Calculated properties

Task: estimate the r2SCAN with spin–orbit coupling result for electrons in Rb2Si4O9 (space group P63/m).
Answer: peak relaxation-time-normalized power factor at 300 K 2.8 ×10¹⁰ W/(m K² s), peak relaxation-time-normalized power factor at 600 K 7.6 ×10¹⁰ W/(m K² s) and peak relaxation-time-normalized power factor at 900 K 14 ×10¹⁰ W/(m K² s)

Q: What does r2SCAN with spin–orbit coupling give for electrons in Ba3Y4O9 (space group R32)?
A: The peak relaxation-time-normalized power factor at 300 K is 11 ×10¹⁰ W/(m K² s), the peak relaxation-time-normalized power factor at 600 K is 14 ×10¹⁰ W/(m K² s) and the peak relaxation-time-normalized power factor at 900 K is 14 ×10¹⁰ W/(m K² s).

Q: What does HSE06 with spin–orbit coupling give for holes in MgCdZn2Se4 (space group I-42m)?
A: The peak relaxation-time-normalized power factor at 300 K is 7.6 ×10¹⁰ W/(m K² s), the peak relaxation-time-normalized power factor at 600 K is 26 ×10¹⁰ W/(m K² s) and the peak relaxation-time-normalized power factor at 900 K is 49 ×10¹⁰ W/(m K² s).

Q: What does HSE06 with spin–orbit coupling give for electrons in ZrPdGe (space group Pnma)?
A: The peak relaxation-time-normalized power factor at 300 K is 2.9 ×10¹⁰ W/(m K² s), the peak relaxation-time-normalized power factor at 600 K is 12 ×10¹⁰ W/(m K² s) and the peak relaxation-time-normalized power factor at 900 K is 24 ×10¹⁰ W/(m K² s).

Q: What does r2SCAN with spin–orbit coupling give for electrons in LaSbO4 (space group P21/c)?
A: The peak relaxation-time-normalized power factor at 300 K is 3.0 ×10¹⁰ W/(m K² s), the peak relaxation-time-normalized power factor at 600 K is 8.0 ×10¹⁰ W/(m K² s) and the peak relaxation-time-normalized power factor at 900 K is 13 ×10¹⁰ W/(m K² s).

Q: What does r2SCAN with spin–orbit coupling give for holes in Cu2CdGeTeSe3 (space group Cm) (remark: The undoped crystal's own electrons and holes change the coefficient by 10 μV/K or more up to 10¹⁸ per cm³ at 300 K, up to 10¹⁹ at 600 K and up to 10²⁰ at 900 K, and the second set's often at heavier doping and lower temperature too. Those values, of which some even have their sign reversed, hang on the gap, and on giving electrons and holes the same relaxation time. r2SCAN usually makes a gap too narrow. HSE06 gives these bands a gap of 0.72 eV)?
A: The peak relaxation-time-normalized power factor at 300 K is 10 ×10¹⁰ W/(m K² s), the peak relaxation-time-normalized power factor at 600 K is 35 ×10¹⁰ W/(m K² s) and the peak relaxation-time-normalized power factor at 900 K is 58 ×10¹⁰ W/(m K² s).

Task: estimate the r2SCAN with spin–orbit coupling result for holes in NaCl-type BaTe.
Answer: peak relaxation-time-normalized power factor at 300 K 7.3 ×10¹⁰ W/(m K² s), peak relaxation-time-normalized power factor at 600 K 28 ×10¹⁰ W/(m K² s) and peak relaxation-time-normalized power factor at 900 K 52 ×10¹⁰ W/(m K² s)

Task: estimate the HSE06 with spin–orbit coupling result for electrons in Na4SnS4 (space group P-421c).
Answer: peak relaxation-time-normalized power factor at 300 K 2.3 ×10¹⁰ W/(m K² s), peak relaxation-time-normalized power factor at 600 K 6.2 ×10¹⁰ W/(m K² s) and peak relaxation-time-normalized power factor at 900 K 10 ×10¹⁰ W/(m K² s)